Computed values

tetragonal Ti₂AuIn (P4/mmm) | r2SCAN | mean spins with what they induce (Ti): 1.03 μB
monoclinic CuFe₂(P₂O₇)₂ (P2₁/c) | r²SCAN+U | mean spins with what they induce (Cu): 1 μB | mean spins with what they induce (Fe): 5 μB
triclinic FeIn₂TiO₆ (P1) | r²SCAN+U (remark: Some of its fitted couplings may be false, so none of these values can be relied on) | mean spins with what they induce (Fe): 4 μB
K3MnH5 (I4/mcm) | r2SCAN | mean spins with what they induce (Mn): 5 μB